Computed values

Au replacing Cu at the Σ5 [001](210) symmetrical tilt boundary of fcc Cu (one Au atom per 0.14 nm² of boundary, pulled along its normal at 0 K with the lateral lattice held, 30-site bicrystal 3.6 Å across at its narrowest with boundaries 12 Å apart, strain counted from the clean bicrystal's length) was studied in DFT-r2SCAN (remark: not fully relaxed), where its largest inscribed sphere radius at 27% strain, with atoms treated as points equals 2.6 Å and its maximum relative lateral slip of neighbor atoms at 27% strain equals 1.5 Å.